Calculated properties

(100)-oriented ZnAgAsO₄ surface (space group I4̄, #82), 5.0 Å film
functional: DFT (LDA)
remark: doubtful: it includes the strain energy of another functional's geometry
E_surf: 0.57 J/m^2

MnY₂S₄ (space group I4₁/amd, #141)
functional: mBEEF
largest single-site spin moment (m_max): 4.473 μ_B

(001)-oriented monoclinic wolframite-type WCuO₄ surface, 5.0 Å film
functional: DFT (r2SCAN)
remark: not the ground state
IP: 7.67 eV

Zn3SSeTe (space group Imm2), (100) surface, 6.1 Å film
functional: DFT (PBEsol)
E_surf: 0.41 J/m^2

Ag₅F₆ (space group C2/m, #12), neutral Va_Ag (site 2 of 3), 33-atom cell
functional: DFT (PBEsol)
mean outward displacement of first-shell atoms from the defect site: -0.006 Å
largest host-atom relaxation distance: 0.326 Å

(001)-oriented MoNb₂ surface (space group I4/mmm, #139), 9.7 Å film
functional: DFT (PBEsol)
E_surf: 2.87 J/m^2

Au2Al (space group Fm-3m), (110) surface, 17.0 Å film
functional: rev-vdW-DF2
WF: 4.92 eV

NiRhNb (space group Amm2, #38)
functional: DFT (r2SCAN)
near-Fermi-level density of states (DOS, window half-width ≈ 0.4 eV): 0.666 states/eV per atom

VNiGa (space group P63/mmc)
functional: DFT (r2SCAN)
ΔEf: -0.29 eV/atom

SrH₄O₂I₂ (space group C2/m, #12), neutral Oᵢ, 27-atom cell, from the pure elements
functional: SCAN
remark: doubtful: it includes the strain energy of another functional's geometry
E_f: 0.32 eV

Au₃PdZr₂ (space group P4mm, #99), neutral Bᵢ, 24-atom cell
functional: DFT (PBEsol)
near-Fermi-level density of states (DOS, window half-width ≈ 0.4 eV): 0.438 states/eV per atom

Pb₅SnO₈ (space group P1̄, #2)
functional: hybrid DFT (HSE06)
computed band gap: 3.48 eV

TiSc₃N₄ (space group Cmmm, #65), neutral Nᵢ, 32-atom cell
functional: hybrid DFT (HSE06)
near-Fermi-level density of states (DOS, window half-width ≈ 0.4 eV): 0.152 states/eV per atom

PtHfSe₃Te (space group C2/m, #12), 2D slab, 1 layer
functional: r2SCAN+D3(BJ)
energy of cleavage: 0.36 J/m^2

Al5P2AsSb2 (space group Imm2)
functional: PET-OMAD-S (machine-learned potential)
modulus of rigidity (Hill average): 34.91 GPa
Young's modulus (Voigt–Reuss–Hill average): 88.74 GPa
ν (Hill average): 0.271
HV (empirical estimate): 5.272 GPa
longitudinal acoustic velocity (polycrystalline average): 5.588 km s⁻¹
vt (polycrystal): 3.132 km s⁻¹

TaO₂F (space group Ima2, #46), vanadium-for-tantalum substitution, 1 in 8
functional: SG4
substitution energy: 2.29 eV

W2MoSe2S2Te2 (space group Cm)
functional: HSE06+D3
computed band gap: 1.32 eV

PtPd2Au (space group C2/m), In substituting for Au, 1 in 9
functional: hybrid DFT (HSE06)
substitution energy: -1.69 eV

SrSiO₃ (space group R3̄m, #166)
functional: hybrid DFT (HSE06)
calculated density: 5.090 g/cm^3
average nearest-neighbor distance ⟨dNN⟩: 1.957 Å
a: 5.317 Å
lattice parameter c: 19.63 Å
mean Sr–neighbor distance (12 nearest neighbors): 2.704 Å
measured: SrSiO3 (monoclinic, C2/c): density = 3.65 g/cm³

In₆P₅As (space group C2, #5)
functional: DFT (r2SCAN)
effective mass of electrons: 0.06 m_e

Ir₉HfSc₂ (space group P4/mmm, #123), neutral Bᵢ, 24-atom cell, from the pure elements
functional: DFT (r2SCAN)
E_f: -1.69 eV

SrSn2Se3 (space group P-3m1), As substituting for Se (next to 6 Sn), 1 in 12
functional: DFT (PBEsol)
remark: doubtful: the moment doesn't fit the electron count, so bands are partly filled on this k-mesh
net spin magnetization integrated over the cell: 0.610 μ_B
largest single-site spin moment (m_max): 0.055 μ_B

(110)-oriented SnPb₄Se₅ surface (space group C2/m, #12), 8.1 Å film
functional: DFT (r2SCAN)
IP: 4.87 eV

HfMn4As2 (space group P42/mnm)
functional: DFT (PBEsol)
a: 6.938 Å
lattice parameter c: 3.741 Å
calculated density: 10.11 g/cm^3
average nearest-neighbor distance ⟨dNN⟩: 2.371 Å
shortest interatomic distance: 2.299 Å